First-principles data

r2SCAN ΔSCF on HSE06 geometries predicts that a Si atom (bonded to 3 O at 1.62 to 1.64 Å and 1 Si at 2.45 Å; 1.3 Å from the defect's centre; 6.1 Å into the amorphous SiO2 from the other interface) at an O vacancy (charge 0; 5.6 Å into the amorphous SiO2 from the interface) in a stack of SiO2 on Si(111) (remark: atoms' shifts narrowly missed their lab check; one small model of the interface; the frozen core made Si's shifts 12% too large in test molecules; includes this model's interface dipole) has a core-level Si 2p binding-energy shift (relative to the mean line inside the Si without the defect) of 3.05 eV.